{"compound": "strontium oxide Sr₅O₄", "space_group": "I4/m", "method": "r²SCAN", "shear modulus [GPa]": 44, "Young's modulus [GPa]": 109}
{"compound": "lithium holmium oxide LiHoO₂", "space_group": "P2₁/c", "method": "r²SCAN", "shear modulus [GPa]": 53, "Young's modulus [GPa]": 138}
{"compound": "CaCoAs2O7", "space_group": "P21/c", "method": "r2SCAN+U", "shear modulus [GPa]": 39, "Young's modulus [GPa]": 102}
{"compound": "Sc5SnB8Sb", "space_group": "P3m1", "method": "r2SCAN+rVV10", "shear modulus [GPa]": 111, "Young's modulus [GPa]": 260}
{"compound": "zirconium titanium oxide ZrTi₁₅O₃₂", "space_group": "I4̄m2", "method": "r²SCAN", "shear modulus [GPa]": 59, "Young's modulus [GPa]": 160}
{"compound": "MgTi₄C₃N₂", "space_group": "R3̄m", "method": "GGA-PBEsol", "shear modulus [GPa]": 181, "Young's modulus [GPa]": 435}
{"compound": "CsGa(SO₄)₂", "space_group": "P3̄", "method": "r2SCAN+rVV10", "shear modulus [GPa]": 29, "Young's modulus [GPa]": 68}
{"compound": "BaScThZrN₄", "space_group": "P2/m", "method": "r²SCAN", "shear modulus [GPa]": 94, "Young's modulus [GPa]": 235}
{"compound": "zirconium titanium telluride Zr₂TiTe₂", "space_group": "I4/mmm", "method": "r2SCAN+rVV10", "shear modulus [GPa]": 32, "Young's modulus [GPa]": 80}
{"compound": "Mg₄PoSe₃", "space_group": "C2/m", "method": "r²SCAN", "shear modulus [GPa]": 39, "Young's modulus [GPa]": 95}
{"compound": "HoNi₄Tl intermetallic", "space_group": "F4̄3m", "method": "r²SCAN", "shear modulus [GPa]": 58, "Young's modulus [GPa]": 155}
{"compound": "aluminum tungsten oxide Al₂WO₆", "space_group": "Pbcn", "method": "r²SCAN", "shear modulus [GPa]": 131, "Young's modulus [GPa]": 333}